Simulation summary

Crystal, Method, Remark, hop frequency per pathway for crossing the descending step at 25 °C [s⁻¹], hop frequency per pathway for crossing the descending step at 100 °C [s⁻¹], hop frequency per pathway for crossing the descending step at 250 °C [s⁻¹], hop frequency per pathway for crossing the descending step at 400 °C [s⁻¹]
a single Ag adatom at a close-packed step of Cu(100), transition-state theory on RPBE with r2SCAN+rVV10's prefactor, the same calculation in r2SCAN+rVV10 missed its lab check on barriers, 11000, 530000, 4.3e+07, 5e+08